Computed values

r²SCAN+rVV10 gives magnesium-doped HfO2 in the polar Pca2_1 phase, Mg on 3.12% of cation sites with compensating V_O on 1.56% of O sites (epitaxially strained to the (001) plane of the polar phase at -2% biaxial strain, in its own lowest-energy orientation, single Hf31MgO63 SQS) an effective coordination number of Mg of 5.5, a mean bond length of Mg of 2.105 Å, an effective coordination number of Hf of 6.7, a mean bond length of Hf of 2.125 Å, an effective coordination number of O of 3.4 and a mean bond length of O of 2.124 Å.
r²SCAN+rVV10 gives magnesium-doped ZrO2 in the polar Pca2_1 phase, Mg on 3.12% of cation sites with compensating V_O on 1.56% of O sites ((111) film, biaxial strain ε = -2%, one quasi-random cation arrangement in a Zr31MgO63 cell) an effective coordination number of Mg of 5.5, a mean bond length of Mg of 2.086 Å, an effective coordination number of Zr of 6.7, a mean bond length of Zr of 2.130 Å, an effective coordination number of O of 3.4 and a mean bond length of O of 2.128 Å.
r²SCAN+rVV10 gives Be-alloyed rock-salt MgO containing 2 Be in place of Mg per 16 formula units (one SQS realization, (111) film biaxially strained by +1%, symmetry P1) (remark: not checked against measurements) an effective coordination number of Mg of 5.8, a largest displacement of Mg from its ideal site of 0.13 Å and a largest displacement of O from its ideal site of 0.21 Å.
r²SCAN+rVV10 predicts that tetragonal (P42/nmc) Hf0.5Zr0.5O2 with Mg on 6.25% of the cation sites and compensating vacancies on 3.12% of the O sites (clamped to the polar phase's (111) plane at +2% biaxial strain, in its own lowest orientation, one quasi-random Hf15Zr15Mg2O62 cell) (remark: the tetragonal cell is distorted, and is tetragonal only on average) has an effective coordination number of Mg of 4.9, a mean bond length of Mg of 2.055 Å, an effective coordination number of Hf of 6.5, a mean bond length of Hf of 2.131 Å, an effective coordination number of Zr of 6.8 and a mean bond length of Zr of 2.163 Å.